First-principles data

Crystal & Case & Functional & Remark & C_Q(⁶⁷Zn) [MHz] \\
\hline
non-crystalline In–Ga–Zn oxide with [In]:[Ga]:[Zn] = 2:1:3 & Zn atom (bonded to 4 O at 1.92 to 1.98 Å), pristine structure from quench run 4 & r2SCAN with semicore states & such values missed their lab check; a learned potential made the glass & -20.2 \\